1. CuSc2AsSe2 (space group R3m), wavelength: 248: HSE index of refraction at λ = 248 nm (HSE06) 2.35, double refraction at 248 nm calculated from HSE06 hybrid-functional bands 0.154